DFT results

Crystal, System, Method, Remark, Initial-state Ga 1s core-level shift (CLS) from the mean Ga binding energy in the defect-free film [eV], Defect-induced initial-state shift in the Ga 1s binding energy of the same atom [eV]
a-InGaZnO₄ cooled at a rate of 270 × 10¹² K/s, "Ga atom (bonded to 4 O; 3.44 Å from the defect) at interstitial H (charge +1; as a hydroxyl; nearest metals Zn at 2.6 Å, Zn at 2.6 Å, Zn at 2.7 Å, In at 2.9 Å and Ga at 3.1 Å)", DFT (r2SCAN), "not checked against measurements; a learned potential made the glass; without the cell's charged background, about 0.2 eV higher per unit of positive charge; with the core hole its sign may differ", -0.23, -0.15
a-Ga₂O₃, "Ga atom (bonded to 4 O; 3.60 Å from the defect) at an O vacancy holding one H (charge -1; as H on metal; the missing O was bonded to 3 Ga; nearest metals Ga at 1.7 Å, Ga at 1.9 Å, Ga at 2.2 Å, Ga at 2.7 Å and Ga at 3.2 Å)", DFT (r2SCAN), "not checked against measurements; a learned potential made the glass; metals trap two of the electrons, and in HSE06 such forms are almost never as stable as charge +1; without the cell's charged background, about 0.2 eV higher per unit of positive charge; with the core hole its sign may differ", 0.18, 0.06